Calculated properties

[PET-MAD-S 1.6 (machine-learned potential)] LaZrSi (space group P4/nmm), (100) surface, 6.4 Å film: E_surf = 1.40 J m⁻²
[HSE06] TaRhCoZn(110) slab (space group F-43m, #216), 4.2 Å thick layer (remark: doubtful: it includes the strain energy of another functional's geometry): E_surf = 2.31 J m⁻²
[PET-OMat-S (machine-learned potential)] TaRuCoPt (space group Pmmm, #47), Co-site Rh, 1 of 8 replaced: ΔE_sub = -0.49 eV
[PET-OMat-S (machine-learned potential)] In2AlP3 (space group C2221), Hg substituting for In (site 1 of 2), 1 in 8: ΔE_sub = 1.27 eV